Simulation summary

cubic In2O3, (N_O + Al_In) complex, charge 0, C1 symmetry by HSE06 at r2SCAN's lattice -> bond length N-Al (at the defect) 2.012 Å, mean distance from Al to 5 O neighbours (for the defect's Al) 1.997 Å